Calculated properties

With DFT (r2SCAN), we obtain for La5Mg2 intermetallic [C2/m] a shear modulus of 17.8 GPa, a Young's modulus of 44.0 GPa, a Poisson ratio of 0.24, a density of 5.08 g/cm³, a hydrostatic bulk modulus of 27.8 GPa and a universal anisotropy index of 1.3. With r2SCAN+rVV10, we obtain for Ge4SiS6 [Cc] a shear modulus of 7.7 GPa, a Young's modulus of 20.4 GPa, a Poisson ratio of 0.32, a density of 3.26 g/cm³, a hydrostatic bulk modulus of 17.0 GPa and a universal anisotropy index of 3.0. Calculations on the europium palladium antimonide EuPdSb [Pnma] with DFT (r2SCAN) yield a shear modulus of 36.5 GPa, a Young's modulus of 94.4 GPa, a Poisson ratio of 0.29, a density of 8.85 g/cm³, a hydrostatic bulk modulus of 74.3 GPa and a universal anisotropy index of 0.16. With DFT (r2SCAN), we obtain for Sc3Se2S [Immm] a shear modulus of 49.6 GPa, a Young's modulus of 126 GPa, a Poisson ratio of 0.27, a density of 4.60 g/cm³, a hydrostatic bulk modulus of 89.6 GPa and a universal anisotropy index of 0.99. Calculations on the calcium yttrium sulfide Ca5YS6 [C2/m] with DFT (r2SCAN) yield a shear modulus of 46.9 GPa, a Young's modulus of 114 GPa, a Poisson ratio of 0.22, a density of 2.95 g/cm³, a hydrostatic bulk modulus of 67.1 GPa and a universal anisotropy index of 0.40. Calculations on RbCsGeS3 [C2/m] with r2SCAN+rVV10 yield a shear modulus of 9.2 GPa, a Young's modulus of 23.8 GPa, a Poisson ratio of 0.30, a density of 3.40 g/cm³, a hydrostatic bulk modulus of 19.1 GPa and a universal anisotropy index of 2.2. Calculations on L10 CdPd with DFT (r2SCAN) yield a shear modulus of 46.4 GPa, a Young's modulus of 124 GPa, a Poisson ratio of 0.34, a density of 10.7 g/cm³, a hydrostatic bulk modulus of 129 GPa and a universal anisotropy index of 1.0. With DFT (r2SCAN), we obtain for CaCr2As2 [I4/mmm] a shear modulus of 23.7 GPa, a Young's modulus of 63.2 GPa, a Poisson ratio of 0.33, a density of 5.03 g/cm³, a hydrostatic bulk modulus of 61.9 GPa and a universal anisotropy index of 0.39. Calculations on CoIr4Ga3 [I4/mmm] with DFT (r2SCAN) yield a shear modulus of 105 GPa, a Young's modulus of 277 GPa, a Poisson ratio of 0.32, a density of 15.9 g/cm³, a hydrostatic bulk modulus of 250 GPa and a universal anisotropy index of 0.15. With DFT (r2SCAN), we obtain for Ag12ZnAl6 intermetallic [R-3] a shear modulus of 32.5 GPa, a Young's modulus of 88.6 GPa, a Poisson ratio of 0.36, a density of 8.11 g/cm³, a hydrostatic bulk modulus of 107 GPa and a universal anisotropy index of 1.8. With DFT (r2SCAN), we obtain for Nb2MnPd9 intermetallic [P4/mmm] a shear modulus of 85.9 GPa, a Young's modulus of 224 GPa, a Poisson ratio of 0.31, a density of 10.9 g/cm³, a hydrostatic bulk modulus of 192 GPa and a universal anisotropy index of 0.40. With DFT (r2SCAN), we obtain for the yttrium aluminum sulfide Y4Al2S [C2/m] a shear modulus of 35.4 GPa, a Young's modulus of 90.2 GPa, a Poisson ratio of 0.27, a density of 4.10 g/cm³, a hydrostatic bulk modulus of 65.1 GPa and a universal anisotropy index of 2.6. With r2SCAN+U, we obtain for the strontium niobium vanadium oxide Sr2NbVO6 [I4/m] a shear modulus of 92.3 GPa, a Young's modulus of 234 GPa, a Poisson ratio of 0.27, a density of 5.54 g/cm³, a hydrostatic bulk modulus of 170 GPa and a universal anisotropy index of 0.22. With r2SCAN+rVV10, we obtain for C4H5ON2Br [P-1] a shear modulus of 5.5 GPa, a Young's modulus of 14.5 GPa, a Poisson ratio of 0.31, a density of 2.12 g/cm³, a hydrostatic bulk modulus of 11.7 GPa and a universal anisotropy index of 5.1. With r2SCAN+U, we obtain for Na2ZnU2(C2O4)6·4H2O [P-1] a shear modulus of 20.0 GPa, a Young's modulus of 51.8 GPa, a Poisson ratio of 0.30, a density of 3.37 g/cm³, a hydrostatic bulk modulus of 40.6 GPa and a universal anisotropy index of 1.7. With DFT (r2SCAN), we obtain for AgAsOSe [P21] a shear modulus of 8.8 GPa, a Young's modulus of 23.4 GPa, a Poisson ratio of 0.33, a density of 5.46 g/cm³, a hydrostatic bulk modulus of 20.1 GPa and a universal anisotropy index of 1.7. With DFT (r2SCAN), we obtain for Ca2SiS4 [P21] a shear modulus of 25.1 GPa, a Young's modulus of 63.2 GPa, a Poisson ratio of 0.26, a density of 2.50 g/cm³, a hydrostatic bulk modulus of 43.0 GPa and a universal anisotropy index of 0.18. Calculations on Y2MgCu2 intermetallic [Cmmm] with DFT (r2SCAN) yield a shear modulus of 19.5 GPa, a Young's modulus of 52.7 GPa, a Poisson ratio of 0.35, a density of 4.99 g/cm³, a hydrostatic bulk modulus of 57.9 GPa and a universal anisotropy index of 3.2. With DFT (r2SCAN), we obtain for the lithium barium osmium oxide LiBa3Os2O9 [P63/mmc] a shear modulus of 37.4 GPa, a Young's modulus of 98.9 GPa, a Poisson ratio of 0.32, a density of 7.60 g/cm³, a hydrostatic bulk modulus of 93.6 GPa and a universal anisotropy index of 0.50. Calculations on Ti4Mn3Ir intermetallic [Pmmm] with DFT (r2SCAN) yield a shear modulus of 79.7 GPa, a Young's modulus of 203 GPa, a Poisson ratio of 0.27, a density of 8.29 g/cm³, a hydrostatic bulk modulus of 149 GPa and a universal anisotropy index of 0.19. With DFT (r2SCAN), we obtain for SrCu2S2 [I4/mmm] a shear modulus of 28.6 GPa, a Young's modulus of 76.3 GPa, a Poisson ratio of 0.34, a density of 5.20 g/cm³, a hydrostatic bulk modulus of 77.1 GPa and a universal anisotropy index of 1.4. With r2SCAN+rVV10, we obtain for Bi2GeSe4 [R3m] a shear modulus of 21.8 GPa, a Young's modulus of 54.1 GPa, a Poisson ratio of 0.24, a density of 7.01 g/cm³, a hydrostatic bulk modulus of 31.7 GPa and a universal anisotropy index of 1.6. Calculations on the samarium molybdenum oxide Sm2MoO6 [C2/c] with DFT (r2SCAN) yield a shear modulus of 55.1 GPa, a Young's modulus of 143 GPa, a Poisson ratio of 0.30, a density of 6.73 g/cm³, a hydrostatic bulk modulus of 117 GPa and a universal anisotropy index of 0.38. Calculations on the cesium praseodymium osmium iodide Cs4Pr6OsI13 [C2/m] with r2SCAN+rVV10 yield a shear modulus of 8.1 GPa, a Young's modulus of 21.2 GPa, a Poisson ratio of 0.30, a density of 5.02 g/cm³, a hydrostatic bulk modulus of 17.7 GPa and a universal anisotropy index of 0.56.